crystal, space group, system, theory, remark, result
ordered Hf0.5Zr0.5O2, Pc, "complex formed by W on the Hf site and an interstitial H atom (W_Hf–H_i), net spin 1 μB at charge -2 and 0 μB at charge -3, in a metastable form at charge -3", r2SCAN, such energies were too low in their lab check, vertical photoionization energy (electron release from charge -3) 0.68 eV
α-quartz SiO2, P3221, "Mg on Si's site next to S on O's site, charge +1, spin 1/2, about C1 symmetry, nucleus: S with 1 O at 1.59 Å and 1 Si at 2.32 Å, part of the defect and with the most spin", HSE06, this charge is never the stable one; the isotropic part lacks core polarization, principal ³³S hyperfine value (smallest in size) -21.0 MHz; principal ³³S hyperfine value (middle in size) -26.2 MHz; principal ³³S hyperfine value (largest in size) 207 MHz
first intermediate in the aqueous cleavage of the Si-Si bond of Si(OH)3-Si(OH)3 (a cluster model of silicon) by F⁻, -, "3 further explicit waters, etchant at 1 mol/L, associative path; at this point: adduct", B3LYP-D4/C-PCM, -, Si-Si distance (bond to the leaving group) 2.359 Å; Si-F distance (new bond) 1.818 Å; angle between the new bond and the bond to the leaving group 87 degrees
rhombohedral BaTiO3, -, Nb on the Ti site (Nb_Ti), DD-RSH-CAM, less sure for a partly filled d or f shell; this method missed its lab check, transition level above valence band (+1/0) 3.76 eV; transition level below conduction band (+1/0) 1.43 eV
cubic C, Fd-3m, "substitutional Tc atom (Tc_C), net spin 1 μB at charge 0 and 0 μB at charge -1", HISS, such values missed their lab check, emission width at 0 K (electron capture at charge 0) 0.12 eV; emission width at 0 K (hole capture at charge -1) 0.12 eV
"aminated monoclinic HfO2(001), with 3.8 bridging NH2 and 3.8 bridging OH per nm²", -, "band of the Hf-O stretch of O bonded to Hf and Mo (mixed with the antisymmetric Hf-N stretch of NH bonded to two Hf and Mo; the higher in wavenumber of 2 such; one mode per cell) at the reacting site after the step N-H* + MoO2Cl2 → N-MoO2Cl* + HCl, 1.1 nm² cell", r²SCAN+rVV10, "the product may have lower forms; less sure, as it couples to atoms that were held", share of the named motion in the band 32 %
aqueous-phase oxidation of Si(GeH3)(OH)2-GeH3 (a model cluster for SiGe) with H2O2 at the Si-Ge bond, -, "1 further explicit water, etchant at 1 mol/L, multistep oxidation", B3LYP-D4/C-PCM, this method missed its lab check; ωB97M-V's barriers for Ge and SiGe are far above those from measured etch rates, Gibbs energy rise at 25 °C (between the two points that set ωB97M-V's barrier) 108.7 kJ/mol
rutile (TiO2), -, "Au on the Ti site (Au_Ti), net spin 1 μB at charge 0 and 0 μB at charge -1, in a metastable form at charge 0 and -1", HSE06, one charge is never the lowest (negative U); depends on the cell's size; a lower state was found, transition level above valence band (0/-1) 1.44 eV; transition level below conduction band (0/-1) 1.98 eV